GGA-PBEsol predicts that RuCuAl (Cmcm) (remark: without LO-TO splitting) has a highest phonon wavenumber at q = 0 (without LO–TO splitting) of 398 cm-1. SevenNet-0 (machine-learned potential) predicts that MnVCo6Si4 (C2/m) (on the lattice of MnVCo6Ga4) (remark: without LO-TO splitting) has a highest phonon wavenumber at q = 0 (without LO–TO splitting) of 298 cm-1. LDA predicts that CsAcSe2 (P63/mmc) (on the lattice of CsAcS2) (remark: without LO-TO splitting) has a highest phonon wavenumber at q = 0 (without LO–TO splitting) of 183 cm-1. SevenNet-l3i5 (machine-learned potential) predicts that Ca2IrZn6 (P-3m1) (remark: without LO-TO splitting) has a highest phonon wavenumber at q = 0 (without LO–TO splitting) of 189 cm-1. GGA-PBEsol gives MgHgC4N4S4 (I-4) (remark: without LO-TO splitting) a highest phonon wavenumber at q = 0 (without LO–TO splitting) of 2158 cm-1. PET-OMAD-S (machine-learned potential) gives Mo2W5 (R-3m) (on the lattice of Ta2W5) (remark: without LO-TO splitting) a highest phonon wavenumber at q = 0 (without LO–TO splitting) of 211 cm-1. CHGNet 0.3.0 (machine-learned potential) gives NiGaO3 (P63/mmc) (remark: without LO-TO splitting) a highest phonon wavenumber at q = 0 (without LO–TO splitting) of 530 cm-1. GGA-PBEsol gives BaReF6 (R-3) (remark: without LO-TO splitting) a highest phonon wavenumber at q = 0 (without LO–TO splitting) of 636 cm-1. GGA-PBEsol predicts that Y3ScO (Pm-3m) (remark: without LO-TO splitting) has a highest phonon wavenumber at q = 0 (without LO–TO splitting) of 328 cm-1. GGA-PBEsol predicts that cubic Ba2BiTaO6 (Fm-3m) (remark: without LO-TO splitting) has a highest phonon wavenumber at q = 0 (without LO–TO splitting) of 804 cm-1. r²SCAN gives BaSrTe2 (R-3m) (+1.5% uniaxial strain along [11-20]) (remark: without LO-TO splitting) a highest phonon wavenumber at q = 0 (without LO–TO splitting) of 132 cm-1. GGA-PBEsol predicts that YLaAgCu (F-43m) (remark: without LO-TO splitting) has a highest phonon wavenumber at q = 0 (without LO–TO splitting) of 127 cm-1.